Task: estimate the r2SCAN+rVV10 with HSE06 band edges result for Fm-3m Mg2Si(110) on I4/mmm Ba2ZnN2(110).
Answer: valence band offset of Mg$_{2}$Si with respect to Ba$_{2}$ZnN$_{2}$ 1.02 eV and conduction band offset of Mg$_{2}$Si with respect to Ba$_{2}$ZnN$_{2}$ 0.376 eV

Task: estimate the r2SCAN+rVV10 with HSE06 band edges result for RbH (100) on top of Ca$_{4}$Al$_{6}$O$_{13}$ (100).
Answer: valence band offset of RbH with respect to Ca$_{4}$Al$_{6}$O$_{13}$ 2.24 eV and conduction band offset of RbH with respect to Ca$_{4}$Al$_{6}$O$_{13}$ 0.547 eV

Q: What does r2SCAN+rVV10 with HSE06 band edges give for hexagonal CdSe (10$\bar{1}$0) on top of Bi$_{2}$Se$_{3}$ (0001)?
A: The valence band offset of CdSe with respect to Bi$_{2}$Se$_{3}$ is 0.128 eV and the conduction band offset of CdSe with respect to Bi$_{2}$Se$_{3}$ is 1.36 eV.

Task: estimate the r2SCAN+rVV10 with HSE06 band edges result for Li$_{2}$S (110) on top of ZnAl$_{2}$S$_{4}$ (110), coincidence cell 2.
Answer: valence band offset of Li$_{2}$S with respect to ZnAl$_{2}$S$_{4}$ 0.624 eV and conduction band offset of Li$_{2}$S with respect to ZnAl$_{2}$S$_{4}$ 1.54 eV

Q: What does r2SCAN+rVV10 with HSE06 band edges give for RbSmO$_{2}$ (0001) on top of LiAlSi (100) (remark: 4f levels left out)?
A: The valence band offset of RbSmO$_{2}$ with respect to LiAlSi is -0.341 eV and the conduction band offset of RbSmO$_{2}$ with respect to LiAlSi is 4.08 eV.

Task: estimate the r2SCAN+rVV10 with HSE06 band edges result for P41212 TeO2(101) on Fm-3m NaF(100).
Answer: valence band offset of TeO$_{2}$ with respect to NaF 1.75 eV and conduction band offset of TeO$_{2}$ with respect to NaF -2.96 eV

Q: What does r2SCAN+rVV10 with HSE06 band edges give for KNdS$_{2}$ (0001) on top of Sb$_{2}$Te$_{2}$Se (0001) (remark: 4f levels left out)?
A: The valence band offset of KNdS$_{2}$ with respect to Sb$_{2}$Te$_{2}$Se is 0.336 eV and the conduction band offset of KNdS$_{2}$ with respect to Sb$_{2}$Te$_{2}$Se is 3.20 eV.

Q: What does r2SCAN+rVV10 with HSE06 band edges give for GeSe (001) on top of SrTiO$_{3}$ (110)?
A: The valence band offset of GeSe with respect to SrTiO$_{3}$ is 2.54 eV and the conduction band offset of GeSe with respect to SrTiO$_{3}$ is 0.538 eV.

Task: estimate the r2SCAN+rVV10 with HSE06 band edges result for P42/mnm GeO2(100) on I4/mmm CaO2(001).
Answer: valence band offset of GeO$_{2}$ with respect to CaO$_{2}$ -2.81 eV and conduction band offset of GeO$_{2}$ with respect to CaO$_{2}$ -4.17 eV

Q: What does r2SCAN+rVV10 with HSE06 band edges give for Pbcm CaNb2O4(100) on F-43m InP(100)?
A: The valence band offset of CaNb$_{2}$O$_{4}$ with respect to InP is 0.749 eV and the conduction band offset of CaNb$_{2}$O$_{4}$ with respect to InP is 1.46 eV.

Task: estimate the r2SCAN+rVV10 with HSE06 band edges result for F-43m AlSb(110) on F-43m ZnTe(110).
Answer: valence band offset of AlSb with respect to ZnTe 0.470 eV and conduction band offset of AlSb with respect to ZnTe -0.00960 eV

Q: What does r2SCAN+rVV10 with HSE06 band edges give for P42/nmc HgI2(001) on R-3c Al2O3(01-12)?
A: The valence band offset of HgI$_{2}$ with respect to Al$_{2}$O$_{3}$ is 1.75 eV and the conduction band offset of HgI$_{2}$ with respect to Al$_{2}$O$_{3}$ is -4.68 eV.

Q: What does r2SCAN+rVV10 with HSE06 band edges give for SrHBr (001) on top of Gd$_{2}$O$_{3}$ (110) (remark: 4f levels left out)?
A: The valence band offset of SrHBr with respect to Gd$_{2}$O$_{3}$ is -0.348 eV and the conduction band offset of SrHBr with respect to Gd$_{2}$O$_{3}$ is -0.963 eV.

Q: What does r2SCAN+rVV10 with HSE06 band edges give for ZnGeP$_{2}$ (110) on top of MgSe$_{2}$ (100)?
A: The valence band offset of ZnGeP$_{2}$ with respect to MgSe$_{2}$ is 0.509 eV and the conduction band offset of ZnGeP$_{2}$ with respect to MgSe$_{2}$ is -0.289 eV.

Task: estimate the r2SCAN+rVV10 with HSE06 band edges result for Li$_{3}$NbO$_{4}$ (110) on top of NaErS$_{2}$ (10$\bar{1}$4) (remark: 4f levels left out).
Answer: valence band offset of Li$_{3}$NbO$_{4}$ with respect to NaErS$_{2}$ -2.28 eV and conduction band offset of Li$_{3}$NbO$_{4}$ with respect to NaErS$_{2}$ 0.0687 eV

Q: What does r2SCAN+rVV10 with HSE06 band edges give for KTbS$_{2}$ (0001) on top of Ta$_{3}$N$_{5}$ (001) (remark: 4f levels left out)?
A: The valence band offset of KTbS$_{2}$ with respect to Ta$_{3}$N$_{5}$ is 0.360 eV and the conduction band offset of KTbS$_{2}$ with respect to Ta$_{3}$N$_{5}$ is 1.26 eV.

Task: estimate the r2SCAN+rVV10 with HSE06 band edges result for P-6m2 GaSe(0001) on I41/amd TiO2(101).
Answer: valence band offset of GaSe with respect to TiO$_{2}$ 2.96 eV and conduction band offset of GaSe with respect to TiO$_{2}$ 1.14 eV

Q: What does r2SCAN+rVV10 with HSE06 band edges give for CaS (100) on top of SrF$_{2}$ (110)?
A: The valence band offset of CaS with respect to SrF$_{2}$ is 5.15 eV and the conduction band offset of CaS with respect to SrF$_{2}$ is -0.520 eV.

Task: estimate the r2SCAN+rVV10 with HSE06 band edges result for CsICl$_{2}$ (01$\bar{1}$2) on top of SrTiO$_{3}$ (110).
Answer: valence band offset of CsICl$_{2}$ with respect to SrTiO$_{3}$ -0.113 eV and conduction band offset of CsICl$_{2}$ with respect to SrTiO$_{3}$ -0.243 eV

Task: estimate the r2SCAN+rVV10 with HSE06 band edges result for CuGaS$_{2}$ (110) on top of cubic ZrO$_{2}$ (110).
Answer: valence band offset of CuGaS$_{2}$ with respect to ZrO$_{2}$ 2.79 eV and conduction band offset of CuGaS$_{2}$ with respect to ZrO$_{2}$ -0.0195 eV

Task: estimate the r2SCAN+rVV10 with HSE06 band edges result for hexagonal MoS$_{2}$ (0001) on top of La$_{2}$Si$_{2}$O$_{7}$ (011).
Answer: valence band offset of MoS$_{2}$ with respect to La$_{2}$Si$_{2}$O$_{7}$ 0.216 eV and conduction band offset of MoS$_{2}$ with respect to La$_{2}$Si$_{2}$O$_{7}$ -5.29 eV

Task: estimate the r2SCAN+rVV10 with HSE06 band edges result for Hf$_{2}$N$_{2}$S (01$\bar{1}$1) on top of tetragonal ZrO$_{2}$ (100), coincidence cell 3.
Answer: valence band offset of Hf$_{2}$N$_{2}$S with respect to ZrO$_{2}$ 3.00 eV and conduction band offset of Hf$_{2}$N$_{2}$S with respect to ZrO$_{2}$ -0.938 eV

Q: What does r2SCAN+rVV10 with HSE06 band edges give for I4/mcm Ba3SiO5(110) on R-3 ZnSnF6(01-12)?
A: The valence band offset of Ba$_{3}$SiO$_{5}$ with respect to ZnSnF$_{6}$ is 3.55 eV and the conduction band offset of Ba$_{3}$SiO$_{5}$ with respect to ZnSnF$_{6}$ is 2.16 eV.

Task: estimate the r2SCAN+rVV10 with HSE06 band edges result for LaGaO$_{3}$ (110) on top of MoSe$_{2}$ (0001).
Answer: valence band offset of LaGaO$_{3}$ with respect to MoSe$_{2}$ -1.83 eV and conduction band offset of LaGaO$_{3}$ with respect to MoSe$_{2}$ 2.27 eV